DFT results

Crystal	Space group	System	Theory	Remark	θD from the mean sound velocity [K]
Sc2SbS	P-6m2	-	LDA	-	393.2
AlGaPSb	Pmm2	-	PET-MAD-S 1.6 (machine-learned potential)	-	331.7
Mn2FeSn	F-43m	-	PBEsol	doubtful	425.8
AuTiZr	I4mm	-	PBEsol	-	286.5
Zr3Sc	P-6m2	-	HSE06	-	343.3
Sc2O2Se	P-3m1	-	GAM	-	493.1
Pt2CdMgO6	R3	-	PBEsol	-	420.4
Ti2NbHfC4	P2/m	-	PBEsol	-	748.9
La2AsS	P4/mmm	-	N12	-	293.9
MoVN2	Pnnm	-	PBEsol	-	854.9
Ta3ZrO6	R-3	-	PBEsol	-	376.6
VPd3	Pm-3m	-	optB88-vdW	-	379.1
GaAlCu2O4	P-3m1	1 + 1 superlattice	PET-MAD-S 1.6 (machine-learned potential)	-	568.1
Al2BP3	I-4m2	-	r2SCAN	-	655.5
CdBa4Te5	I4/mmm	-	PBEsol	-	167.5
TiIn	Pmma	-	PBEsol	-	323.2